DFT results

4H-SiC (P63mc), Mg on Si's site, 4H polytype, charge +1, spin 3/2, on the quasi-cubic site of Si, about C3v symmetry, nucleus: Si with 4 C at 1.86 to 1.90 Å, 1.86 Å from the atom with the most spin, mean of 6 alike
functional: HSE06
remark: the isotropic part lacks core polarization
isotropic ²⁹Si hyperfine coupling a: 8.20 MHz
axial ²⁹Si hyperfine coupling b (A∥ = a + 2b): -0.33 MHz

the aqueous cleavage of the Ga-As bond of Ga(OH)2(H2O)-AsH2 (a cluster model of GaAs) by H3PO4, 4 further explicit waters, etchant at 1 mol/L, a path on which the metal first binds the new group
functional: ωB97M-V/C-PCM//B3LYP-D4
remark: this method missed its lab check; the change with temperature is unreliable; the metal has fewer neighbors than in many solids, so may react far more easily than its film; the metal may hold too few waters; ωB97M-V's barriers on metals are below measured ones
log10 of the Eyring rate per bond in s⁻¹ (80 °C, 1 mol/L of etchant): -2.9
log10 of the Eyring rate per bond in s⁻¹ (160 °C, 1 mol/L of etchant): 0.0

an isolated pair of neutral O and Rb atoms, lowest electronic state found, spin-unrestricted
functional: scalar-relativistic r²SCAN
expectation value of S² (1.6 Å apart): 0.75
expectation value of S² (1.8 Å apart): 0.76
expectation value of S² (2 Å apart): 0.76

amorphous Si3N4 with 4.3 NH2 and 4.3 NH per 100 Å² of surface, MoF6 adsorbed on a full inhibitor layer of acetic acid (bound by AcOH + NH2* → C2H3O2* + NH3; 4.3 per nm²), less one molecule per cell,, A = 1.16 nm², P = 10 Pa
functional: transition-state theory on r²SCAN+rVV10
remark: not checked against measurements; one patch of a glass that a learned potential made; the slab has a lower form; with estimated vibrations
log10 of the equilibrium fractional coverage by the intact molecule, ignoring reactions (400 °C): -6.5

unsupported 6-cation-layer (001) slab cleaved from ferroelectric o-ZrO2 (Pca21), polarization axis c, 1×2 in-plane supercell with 2 OH⁻ bound to the positively poled face and 2 H⁺ to the negatively poled face, 1 Ge replacing Zr per 53 Å² in the latter's outermost cation layer
functional: r²SCAN+rVV10
remark: this method missed its lab check
segregation energy from the film's middle (negative if favorable): -1.313 eV per Ge

RuCpEt(CO)2 adsorbed on amorphous Si2N2O with 1.7 NH2, 3.4 OH and 3.4 NH per nm², undissociated, 0.85 molecules/nm²
functional: HSE06-D3//r²SCAN+rVV10
remark: not checked against measurements; one small patch, and a learned potential made the glass; the surface is metastable, as it has a lower form
adsorption energy (negative if bound): -0.90 eV

dissociation of an isolated RuH2(PF3)2 molecule into RuH(PF3)2 and H⁻ upon capture of a free electron
functional: ωB97M-V//ωB97X-D3(BJ)
remark: not checked against measurements
thermochemical threshold energy at 0 K: 2.24 eV

(2×2) oxygen-covered Ru(0001) surface at 1/4 monolayer coverage in hcp sites, reaction HfCl4 → HfCl3* + Cl* (dissociative adsorption), 1.01 nm² slab cell
functional: transition-state theory on rev-vdW-DF2//r²SCAN+rVV10
remark: r2SCAN+rVV10 missed its lab check on barriers
log10 of the rate constant of crossing the barrier in s⁻¹ (from the adsorbed state, 100 °C): 8.8
log10 of the rate constant of crossing the barrier in s⁻¹ (from the adsorbed state, 200 °C): 9.6
log10 of the rate constant of crossing the barrier in s⁻¹ (from the adsorbed state, 300 °C): 10.1
log10 of the rate constant of crossing the barrier in s⁻¹ (from the adsorbed state, 400 °C): 10.5